r2SCAN meta-GGA predicts that an In atom (neighbours O at 2.02, 2.11, 2.14, 2.24 and 2.26 Å; nearest metal Zn at 3.11 Å; 3.12 Å from the defect) at an O vacancy holding two H (charge +1; as two H on metals; the missing O was bonded to 2 Ga and 2 Zn; nearest metals Ga at 1.8 Å, Zn at 2.1 Å, Ga at 2.7 Å, Zn at 3.0 Å and Zn at 3.6 Å) in underdense amorphous InGaZnO₄ of density 5.24 g/cm³ (remark: a learned potential made the glass; the structure isn't a minimum in HSE06; this method's Ga and In couplings were 30 to 70% too small in two measured radicals; the isotropic part lacks core polarization; this form is never the stable one in HSE06) has an isotropic ¹¹⁵In hyperfine coupling of -37.0 MHz, a principal ¹¹⁵In hyperfine value (smallest in size) of -36.1 MHz, a principal ¹¹⁵In hyperfine value (middle in size) of -37.0 MHz and a principal ¹¹⁵In hyperfine value (largest in size) of -38.0 MHz.